Computed values

Ag4SrSb2 (R-3m), on the lattice of Ag4SrAs2 by PET-OMat-S (machine-learned potential) (remark: without LO-TO splitting) → highest phonon wavenumber at q = 0 (without LO–TO splitting) 173 cm⁻¹
cubic NiP2 by DFT (PBEsol) → enthalpy of formation -0.48 eV atom⁻¹; vs experiment: NiP2 (C2/c): formation enthalpy = -129.3 kJ/mol (298 K, relative to white phosphorus)
RuN2 (Pnnm), at 6 GPa by DFT (r2SCAN) → mean atomic volume 8.8 Å3/atom
half-Heusler ZrIrSb, -1.2% isotropic strain within the (001) plane by PBEsol on HSE06 bands with spin–orbit coupling → p-type carrier mobility at 300 K (orientational average) 229.4 cm2/V·s, μ_p (∥ strained plane, avg., 300 K) 236.9 cm2/V·s, hole mobility μ_⊥ at 300 K (perpendicular to the strain plane) 214.6 cm2/V·s
monoclinic In2C3N6 (C2/m), +1.5% [100] uniaxial strain by hybrid DFT (HSE06) → computed band-gap energy 2.28 eV
rhombohedral ZnIn4P4Se (R3m) by DFT (r2SCAN) → hole effective mass m_h* harmonically averaged over directions 0.213 m_0
orthorhombic TaWMo2P4 (Fmm2) by DFT (r2SCAN) → unit-cell parameter a 6.431 Å, lattice parameter b 6.501 Å, c-axis lattice parameter 11.29 Å, ρ_calc 9.574 g/cm^3, average nearest-neighbor distance 2.464 Å
tetragonal Y2AgAu3In2 (P-4m2) by DFT (PBEsol) → longitudinal acoustic velocity (polycrystalline average) 3.482 km/s, polycrystalline transverse sound velocity 1.517 km/s, Debye temperature from elastic constants 186.7 K
monoclinic CaCdZnTe2Se (C2) by DFT (PBEsol) → mean atomic volume 32.2 Å3/atom
AgLaCu (P4/nmm) by hybrid DFT (HSE06) → lowest Γ-point phonon frequency excluding acoustic modes (imaginary reported as negative) 71.99 cm⁻¹
tetragonal ordered Ba0.5Ca0.5InAlTe4 (P422), (001) in-plane biaxial strain of -3%, no out-of-plane cell relaxation by hybrid DFT (HSE06) → computed direct band gap 1.701 eV
trigonal KIrTe2 (P-3m1) by HISS (remark: without LO-TO splitting) → highest phonon wavenumber at q = 0 (without LO–TO splitting) 196 cm⁻¹
monoclinic In2GaAsPSb (Cm), applied [100]–[010] shear of +1.12% by hybrid DFT (HSE06) → computed direct band gap 0.458 eV, E_strain 0.284 meV/atom, shear stress σ_s 0.294 GPa
Ba2AuN (R-3m) by SCAN (remark: doubtful: it includes the strain energy of another functional's geometry) → enthalpy of formation -0.74 eV atom⁻¹
orthorhombic TiGeTe4 (P2_12_12) by N12 → average DOS within approximately ±0.4 eV of the Fermi level 0.554 states/eV per atom
CoCuAl (I4mm), -2.4% uniaxial strain along [110] by DFT (r2SCAN) → average lateral strain 0.830 %
Na2AlH5 (P4/mmm) by r²SCANh → computed band-gap energy 3.03 eV
rhombohedral SrMgAuGa (R3m) by MACE-MPA-0 (machine-learned potential) → mean atomic volume 26.2 Å3/atom
monoclinic ordered Hf0.5Ti0.5Te2 (P2/m), at a pressure of 3 GPa by HSE06+D3(BJ) → mean atomic volume 24.7 Å3/atom
AlGa3AsSb3 (Pmm2) by hybrid DFT (HSE06) → computed band-gap energy 0.84 eV
trigonal Ti2RhAl3 (P3m1) by DFT (PBEsol) (remark: without LO-TO splitting) → highest phonon wavenumber at q = 0 (without LO–TO splitting) 346 cm⁻¹
tetragonal ScZrInGa (P4mm) by DFT (PBEsol) → elastic constant C33 143.2 GPa, elastic constant C44 71.24 GPa, ħω_p (directional average) 3.802 eV, intraband plasma energy for polarisation parallel to the basal plane 4.335 eV, Drude plasma frequency for light polarized along c 2.404 eV, direction-averaged ρλ 13.92 10⁻¹⁶ Ω m²
tetragonal YSc2Ni3 (P4/mmm) by r²SCAN-L (remark: doubtful: it includes the strain energy of another functional's geometry) → enthalpy of formation -0.43 eV atom⁻¹
ScMoB2 (Amm2) by SevenNet-l3i5 (machine-learned potential) → VRH shear modulus G 105.6 GPa, isotropic Young's modulus in the Voigt–Reuss–Hill (VRH) scheme 259.4 GPa, Hill-averaged Poisson ratio 0.228, longitudinal acoustic velocity (polycrystalline average) 7.152 km/s, polycrystalline transverse sound velocity 4.244 km/s, Debye temperature from elastic constants 619.8 K